hybrid DFT (HSE06) run on Ag9Cu (space group P4/m), (110) surface, 9.0 Å film (remark: doubtful: it includes the strain energy of another functional's geometry) finished: surface energy γ = 0.97 J m⁻²
hybrid DFT (HSE06) run on Ga4Al2AsSb5 (space group C2) finished: atomic volume = 27.9 Å³ per atom
AM05 run on Sn2Ge13Si (space group Cm), neutral native Sn interstitial, 32-atom cell (remark: doubtful: a label or description may not fit the structure that was computed) finished: density of states N(E) averaged over approximately E_F ± 0.4 eV = 0.119 states/eV per atom
hybrid DFT (HSE06) run on TiGeO4 (space group I-4m2), (100) surface, 3.7 Å film finished: electron affinity χ = 4.08 eV
DFT (r2SCAN) run on Hf2Zr3MoN6 (space group P31m), neutral Mo antisite on the Hf site, 36-atom cell finished: avg. 1NN radial relaxation around the defect (+ outward, − inward) = -0.041 angstrom, maximum host-atom displacement = 0.044 angstrom
optPBE-vdW run on V3WRu2 (space group Cmmm), (010) surface, 19.1 Å film finished: density of states N(E) averaged over approximately E_F ± 0.2 eV = 0.831 states/eV per atom
SevenNet-0+D3(BJ) (machine-learned potential) run on wolframite-type GaTaO4 (space group P2/c), (010) surface, 5.6 Å film (remark: doubtful: the cells may differ in a second way, such as a distortion that only some of them made, so their differences needn't come from the stated change) finished: surface energy γ = 0.89 J m⁻²
DFT-PBEsol run on Ti4IrCo (space group P4/mmm), (110) surface, 8.5 Å film finished: magnetic moment = 0.00 Bohr magnetons per atom
DFT (r2SCAN) run on Be2Zn3SSe4 (space group I-4m2), neutral native Be interstitial, 50-atom cell, from the pure elements finished: formation energy = 3.46 eV
MACE-MPA-0 (machine-learned potential) run on Hf4FeGa (space group P4/mcc) finished: lowest ω_opt(Γ) (< 0 if imaginary) = 61.12 1/cm
DFT (r2SCAN) run on Cr2MnZnF8 (space group C2/m), (100) surface, 3.4 Å film (remark: not the ground state) finished: theoretical energy band gap = 0.00 eV
rev-vdW-DF2 run on Sr3ZrAl2O9 (space group P-3m1), substitutional Sn impurity at the Al site, 1 in 4 finished: density of states N(E) averaged over approximately E_F ± 0.4 eV = 0.495 states/eV per atom